Calculated properties

formula; space group; theory; remark; formation energy referenced to the Amm2 phases of Hf₃MoC₃N and Hf₃TiC₃N [meV atom⁻¹]
C6 Hf6 Mo1 N2 Ti1; No. 44; WC; doubtful: it includes the strain energy of another functional's geometry; -0.425